Simulation summary

With HSE03, we obtain for ZnSnPbCl6 [P312] a theoretical bandgap energy of 2.25 eV.
With r²SCAN+D3(BJ), we obtain for W2SSe3 [P3m1] an atomic volume of 19.8 Å3/atom.
With MACE-MPA-0 (machine-learned potential), we obtain for Pb2ZrSnO6 [Amm2] (ε_biax = -1% in the (001) plane) a strain energy Es of 1.692 meV/atom and an average in-plane stress (tensile positive) of -1.800 GPa.
With r2SCAN, we obtain for Ba2SnPbO6 [Fm-3m] (ε_biax = +2% in the (001) plane) an atomic volume of 15.4 Å3/atom.
Calculations on HfSeO5 [Pnma] with SevenNet-l3i5 (machine-learned potential) yield a frequency of the lowest Γ-point optical mode (negative values denote imaginary frequencies) of -57.74 cm⁻¹.
With PBE, we obtain for KScTi2O6 [P4/mmm] (remark: doubtful) a ΔHf of -2.80 eV atom⁻¹.
Calculations on BaSrRu2O6 [Amm2] (biaxially strained by +1.5% in the (100) plane, cell otherwise fixed) with PBE yield a DOS within ~0.2 eV of EF of 0.558 states/eV per atom, a spin polarization around the Fermi energy of -3.28 %, a maximum site-projected spin moment of 0.385 μ_B, a strain energy Es of 5.391 meV/atom and an average in-plane stress (tensile positive) of 4.614 GPa.
Calculations on Ta2VC3 [Immm] (+2.4% biaxial strain in the (100) plane) with r2SCAN yield a theoretical bandgap energy of 0.00 eV.
With HSEsol, we obtain for Ba2AlTaO6 [Fm-3m] a theoretical bandgap energy of 5.12 eV.
Calculations on KLaSiS4 [P2_1/m] (biaxially strained by +2.4% in the (001) plane, cell otherwise fixed) with vdW-DF-C09 (remark: doubtful) yield a direction-averaged hole mass mh (harmonic mean) of 0.677 m₀.
Calculations on ErHf4Fe5Sn5 [R3m] with PBE yield an atomic volume of 20.5 Å3/atom.
With r2SCAN, we obtain for BaAu5 [P6/mmm] (+1.5% uniaxial deformation along [1-100]) a strain energy Es of 0.096 meV/atom and a tension-positive uniaxial stress of 0.172 GPa.
Calculations on ε-FeSi [P2_13] (ε_biax = -2% in the (111) plane) with PBEsol yield an atomic volume of 10.5 Å3/atom.
Calculations on SnSiO4 [Cc] with PBE+D3(BJ) (remark: doubtful: it includes the strain energy of another functional's geometry) yield a ΔHf of -2.02 eV atom⁻¹.
With PBEsol, we obtain for La3In4Cl [I4/mcm] (ε_biax = -1.5% in the (100) plane) a unit-cell parameter c of 11.47 angstrom, a density of 7.146 g/cc, an average distance from each atom to its closest neighbor of 2.938 angstrom, a shortest Cl–X distance (X in the first shell) of 2.867 angstrom, a longest Cl bond length in the first coordination shell of 3.282 angstrom and a strain perpendicular to the (100) plane of 0.855 %.
Calculations on PtNi3CuAl3 [P4mm] with PET-OMat-S (machine-learned potential) yield a second-order elastic constant C44 of 109.8 GPa, a Poisson's ratio from the Hill-averaged bulk and shear moduli of 0.341, a speed of sound (longitudinal, polycrystalline) of 5.330 km/s, a polycrystalline shear wave velocity of 2.616 km/s and a Debye temperature from elastic constants of 377.5 K.